Calculated properties

At the PBEsol level, the (100) surface of LaRhNiSnAs (P4/nmm) (8.6 Å film) shows a surface energy of 1.1 J/m2.